Simulation summary

compound, symmetry, functional, remark, result
BaLaAg5Al5, Pmmm, r2SCAN meta-GGA, "metallic, and in good metals electrons carry most of the heat", B/G 1.83; P-wave velocity VP 4.64 km s⁻¹; transverse speed of sound 2.61 km s⁻¹; mean sound velocity vm 2.90 km s⁻¹; Debye temperature θD 314 K; theoretical minimum κL 0.72 W/(m K)
Sc4RuIr3, I4/mmm, r2SCAN meta-GGA, -, unscreened Drude plasma energy 5.39 eV; lowest bulk plasmon energy 11.83 eV; Q_LSP (−ε′/ε″) at 633 nm 0.60; fraction of incident sunlight absorbed by an opaque specimen 40 %; T_vis of a 10 nm film 39 %; width of the hyperbolic region 0.00 eV